First-principles data

When ScV2Pt9 [P4/mmm] is calculated with DFT (r2SCAN), the mean net atomic charge of Sc from Bader analysis is 1.72 e, the mean net atomic charge of V from Bader analysis is 1.42 e and the mean net atomic charge of Pt from Bader analysis is -0.51 e.
When MnAsO4·H2O [C2/c] is calculated with r2SCAN+U, the mean net atomic charge of Mn from Bader analysis is 1.92 e, the mean net atomic charge of H from Bader analysis is 0.65 e, the mean net atomic charge of As from Bader analysis is 2.88 e and the mean net atomic charge of O from Bader analysis is -1.22 e.
When Zr4Al3 [P6/mmm, #191] is calculated with DFT (r2SCAN), the mean net atomic charge of Zr from Bader analysis is 0.63 e and the mean net atomic charge of Al from Bader analysis is -0.84 e.
We ran DFT (r2SCAN) on TaAs2 (tantalum diarsenide) [C2/m, #12] and found that its mean net atomic charge of Ta from Bader analysis is 1.40 e and its mean net atomic charge of As from Bader analysis is -0.70 e.
We ran r2SCAN+U on MgFeIrO6 [P-31c, #163] and found that its mean net atomic charge of Mg from Bader analysis is 1.76 e, its mean net atomic charge of Fe from Bader analysis is 1.99 e, its mean net atomic charge of Ir from Bader analysis is 2.40 e and its mean net atomic charge of O from Bader analysis is -1.02 e.
We ran DFT (r2SCAN) on KAl(SO4)2 (potassium aluminum sulfate) [C2/m, #12] and found that its mean net atomic charge of K from Bader analysis is 0.91 e, its mean net atomic charge of Al from Bader analysis is 2.63 e, its mean net atomic charge of S from Bader analysis is 4.14 e and its mean net atomic charge of O from Bader analysis is -1.48 e.
We ran DFT (r2SCAN) on DyCuAs2 [P4/nmm, #129] and found that its mean net atomic charge of Dy from Bader analysis is 1.66 e, its mean net atomic charge of Cu from Bader analysis is 0.11 e and its mean net atomic charge of As from Bader analysis is -0.89 e.
When TlIF [P21/c] is calculated with r2SCAN+rVV10, the mean net atomic charge of Tl from Bader analysis is 0.78 e, the mean net atomic charge of I from Bader analysis is 0.00 e and the mean net atomic charge of F from Bader analysis is -0.78 e.
We ran DFT (r2SCAN) on LiPa2O5 [C2/c] and found that its mean net atomic charge of Li from Bader analysis is 0.89 e, its mean net atomic charge of Pa from Bader analysis is 2.84 e and its mean net atomic charge of O from Bader analysis is -1.32 e.
When MgMnRh2 [P4/mmm, #123] is calculated with DFT (r2SCAN), the mean net atomic charge of Mg from Bader analysis is 1.59 e, the mean net atomic charge of Mn from Bader analysis is 0.75 e and the mean net atomic charge of Rh from Bader analysis is -1.17 e.
When Ca2Au4SnGe3 [P-4m2, #115] is calculated with DFT (r2SCAN), the mean net atomic charge of Ca from Bader analysis is 1.47 e, the mean net atomic charge of Au from Bader analysis is -0.90 e, the mean net atomic charge of Sn from Bader analysis is 0.44 e and the mean net atomic charge of Ge from Bader analysis is 0.07 e.
When Pr6Mg23C [Fm-3m, #225] is calculated with DFT (r2SCAN), the mean net atomic charge of Pr from Bader analysis is 1.12 e, the mean net atomic charge of Mg from Bader analysis is -0.20 e and the mean net atomic charge of C from Bader analysis is -2.11 e.